Calculated properties

Q: What does r2SCAN+rVV10 give for C8H10O4 [P-1]?
A: The valence-band hole effective mass at an angle of 14° to the reciprocal axis a* is 2.4 m0, the effective mass of holes in a direction inclined at 9° to [01−1] is 6.7 m0 and the effective mass of holes in a direction inclined at 11° to [011] is 14 m0.

Task: estimate the r2SCAN+U+rVV10 result for AuTiF6 [C2/m].
Answer: hole mass along the b-axis 16 m0 and m_h* (4° from c) 21 m0

Q: What does r2SCAN+rVV10 give for C10H10F2N6O6 [P21/c]?
A: The hole mass along the b-axis is 22 m0 and the m_h* (10° from c*) is 26 m0.

Q: What does r2SCAN+rVV10 give for Fr2Se2O5 [Cm]?
A: The c-axis hole mass m_h,c is 2.5 m0, the hole mass along the b-axis is 16 m0 and the m_h* (⊥ bc plane) is 33 m0.

Q: What does r²SCAN give for RaBi2O6 [P-31m]?
A: The hole eff. mass (ab plane) is 3.4 m0 and the c-axis hole mass m_h,c is 2.7 m0.

Task: estimate the r2SCAN+rVV10 result for Ba3SnAs4 (barium tin arsenide) [Pnma].
Answer: hole mass along the b-axis 0.22 m0, m_h* (∥ a) 0.90 m0 and c-axis hole mass m_h,c 1.2 m0

Task: estimate the r²SCAN result for Rb3AmV2O8 (rubidium americium vanadium oxide) [P-3m1].
Answer: hole eff. mass (ab plane) 4.5 m0

Task: estimate the r²SCAN result for LaScIrO6 (lanthanum scandium iridium oxide) [P-31c].
Answer: hole eff. mass (ab plane) 3.7 m0 and c-axis hole mass m_h,c 2.7 m0

Task: estimate the r²SCAN result for Y3ONSe2 [C2/m].
Answer: effective mass of holes at 14° to the a-axis 0.79 m0, hole mass along the b-axis 1.1 m0 and m_h* (14° from c*) 3.5 m0

Task: estimate the r²SCAN result for GaPO3Se [P1].
Answer: effective mass of holes in a direction inclined at 18° to [101] 2.7 m0, hole effective mass at 15° from the normal to the ac plane 4.8 m0 and effective mass of holes at 25° to the a-axis 14 m0

Task: estimate the r²SCAN result for ZnSbF5 [C2/c].
Answer: valence-band hole effective mass at an angle of 7° to the reciprocal axis a* 1.1 m0, m_h* (7° from c) 4.2 m0 and hole mass along the b-axis 14 m0

Q: What does r2SCAN+rVV10 give for AuGa4S7 (gold gallium sulfide) [Pmn21]?
A: The m_h* (∥ a) is 0.63 m0, the hole mass along the b-axis is 8.7 m0 and the c-axis hole mass m_h,c is 12 m0.

Q: What does r²SCAN give for NiHf2S4 (nickel hafnium sulfide) [Cm]?
A: The m_h* (2° from c*) is 0.44 m0, the hole mass along the b-axis is 0.47 m0 and the effective mass of holes at 2° to the a-axis is 1.4 m0.

Q: What does r2SCAN+rVV10 give for LiSrSeCl [R-3m]?
A: The hole eff. mass (ab plane) is 1.4 m0.

Q: What does r²SCAN give for Fr3PbHg2F9 (francium lead mercury fluoride) [P-3m1]?
A: The hole eff. mass (ab plane) is 0.81 m0 and the c-axis hole mass m_h,c is 0.85 m0.

Q: What does r2SCAN+U give for UAmO4 (uranium americium oxide) [R-3m]?
A: The hole eff. mass (ab plane) is 2.6 m0 and the c-axis hole mass m_h,c is 8.8 m0.

Task: estimate the r2SCAN+U result for Sr2Cu2CoAlO7 [Ima2].
Answer: c-axis hole mass m_h,c 4.1 m0, hole mass along the b-axis 5.4 m0 and m_h* (∥ a) 8.4 m0

Q: What does r2SCAN+rVV10 give for Cs4CuAgAs2 (cesium copper silver arsenide) [C2/m]?
A: The hole mass along the b-axis is 0.97 m0, the effective mass of holes along c* is 1.9 m0 and the m_h* (∥ a) is 4.0 m0.

Q: What does r²SCAN give for SrRuSbO6 [P312]?
A: The hole eff. mass (ab plane) is 6.2 m0 and the c-axis hole mass m_h,c is 36 m0.

Task: estimate the r2SCAN+U result for GaCrIrO6 (gallium chromium iridium oxide) [P42nm].
Answer: hole eff. mass (ab plane) 2.3 m0 and c-axis hole mass m_h,c 2.9 m0

Q: What does r2SCAN+rVV10 give for RbAgB2Br8 [R-3]?
A: The hole eff. mass (ab plane) is 2.0 m0 and the c-axis hole mass m_h,c is 9.3 m0.

Task: estimate the r²SCAN result for OsOF3 [P212121].
Answer: hole mass along the b-axis 0.30 m0 and c-axis hole mass m_h,c 9.4 m0

Q: What does r2SCAN+rVV10 give for Tl2GeSe2S [C2/m]?
A: The hole mass along the b-axis is 0.35 m0, the effective mass of holes in a direction inclined at 19° to [101] is 1.2 m0 and the hole effective mass along [10−1] is 1.7 m0.

Q: What does r2SCAN+rVV10 give for C8H12N12 [P21/c]?
A: The m_h* (8° from c) is 46 m0.